Within r2SCAN + Boltzmann transport with electron-phonon scattering, LiGa (Fd$\bar{3}$m, No. 227) (remark: this method missed its lab check) is found to have an electron-phonon resistivity ρ$_{e}$-ph at T = 295 K of 37.7 uOhm cm and an EMFP at 295 K (ρλ product / phonon-limited resistivity) of 20.8 nm.
Within RPBE + Boltzmann transport with electron-phonon scattering, Ba (Im-3m) (remark: the structure isn't fully relaxed) is found to have an electron-phonon resistivity ρ$_{e}$-ph at T = 295 K of 28.6 uOhm cm and an EMFP at 295 K (ρλ product / phonon-limited resistivity) of 10.1 nm.
Within RPBE + Boltzmann transport, D022 Al3Ti (I4/mmm) (D022 structure) (remark: the same calculation in r2SCAN missed its lab check) is found to have a phonon-limited electrical resistivity along a at 295 K of 10.5 uOhm cm, a phonon-limited electrical resistivity along c at 295 K of 11.3 uOhm cm and a direction-averaged phonon-limited resistivity at 295 K of 10.8 uOhm cm.
Within RPBE + Boltzmann transport with electron-phonon scattering, sudburyite (PdSb) (remark: the same calculation in r2SCAN missed its lab check) is found to have a phonon-limited electrical resistivity along a at 295 K of 15.3 uOhm cm, a phonon-limited electrical resistivity along c at 295 K of 18.0 uOhm cm, an electron-phonon resistivity ρ$_{e}$-ph at 295 K (inverse of the orientationally averaged conductivity) of 16.1 uOhm cm and an EMFP at 295 K (ρλ product / phonon-limited resistivity) of 6.46 nm.
L12 Pt$_{3}$Ag was studied in RPBE + Boltzmann transport (remark: the same calculation in r2SCAN missed its lab check), where its electron-phonon resistivity ρ$_{e}$-ph at T = 295 K equals 9.88 uOhm cm, its electron-phonon resistivity ρ$_{e}$-ph at T = 373 K equals 12.4 uOhm cm and its electron-phonon resistivity ρ$_{e}$-ph at T = 673 K equals 21.4 uOhm cm.
Within RPBE + Boltzmann transport with electron-phonon scattering, CoPtO$_{2}$ (R$\bar{3}$m, No. 166) (remark: the same calculation in r2SCAN missed its lab check; may not be converged) is found to have a phonon-limited electrical resistivity along a at 295 K of 3.13 uOhm cm, a phonon-limited electrical resistivity along c at 295 K of 959 uOhm cm, an electron-phonon resistivity ρ$_{e}$-ph at 295 K (inverse of the orientationally averaged conductivity) of 4.69 uOhm cm and an EMFP at 295 K (ρλ product / phonon-limited resistivity) of 39.3 nm.
HfRh3 (Pm-3m) was studied in RPBE + Boltzmann transport (remark: the same calculation in r2SCAN missed its lab check), where its electron-phonon resistivity ρ$_{e}$-ph at T = 295 K equals 13.4 uOhm cm, its electron-phonon resistivity ρ$_{e}$-ph at T = 373 K equals 17.0 uOhm cm and its electron-phonon resistivity ρ$_{e}$-ph at T = 673 K equals 30.6 uOhm cm.
Within PBEsol + Boltzmann transport, Mg$_{2}$Cu$_{3}$Si (P6$_{3}$/mmc, No. 194) (remark: the same calculation in r2SCAN missed its lab check) is found to have a phonon-limited electrical resistivity along a at 295 K of 9.81 uOhm cm, a phonon-limited electrical resistivity along c at 295 K of 4.24 uOhm cm and a direction-averaged phonon-limited resistivity at 295 K of 6.83 uOhm cm.
IrGe (Pnma) (axes b < a < c) was studied in r2SCAN + Boltzmann transport with electron-phonon scattering (remark: this method missed its lab check), where its phonon-limited electrical resistivity along a at 295 K equals 72.9 uOhm cm, its phonon-limited electrical resistivity along b at 295 K equals 20.9 uOhm cm, its phonon-limited electrical resistivity along c at 295 K equals 36.9 uOhm cm, its electron-phonon resistivity ρ$_{e}$-ph at 295 K (inverse of the orientationally averaged conductivity) equals 33.9 uOhm cm and its EMFP at 295 K (ρλ product / phonon-limited resistivity) equals 3.11 nm.
Within RPBE + Boltzmann transport, β-MgPd$_{3}$ (remark: the same calculation in r2SCAN missed its lab check) is found to have an electron-phonon resistivity ρ$_{e}$-ph at T = 295 K of 9.36 uOhm cm, an electron-phonon resistivity ρ$_{e}$-ph at T = 373 K of 11.9 uOhm cm and an electron-phonon resistivity ρ$_{e}$-ph at T = 673 K of 20.9 uOhm cm.
Ti$_{2}$SnC MAX phase was studied in r2SCAN + Boltzmann transport (remark: this method missed its lab check), where its phonon-limited electrical resistivity along a at 295 K equals 11.0 uOhm cm, its phonon-limited electrical resistivity along c at 295 K equals 27.2 uOhm cm and its direction-averaged phonon-limited resistivity at 295 K equals 13.7 uOhm cm.
Within r2SCAN + spin-orbit coupling + Boltzmann transport, B2 LuPd (remark: the same calculation in r2SCAN missed its lab check) is found to have an electron-phonon resistivity ρ$_{e}$-ph at T = 295 K of 8.20 uOhm cm, an electron-phonon resistivity ρ$_{e}$-ph at T = 373 K of 10.4 uOhm cm and an electron-phonon resistivity ρ$_{e}$-ph at T = 673 K of 18.9 uOhm cm.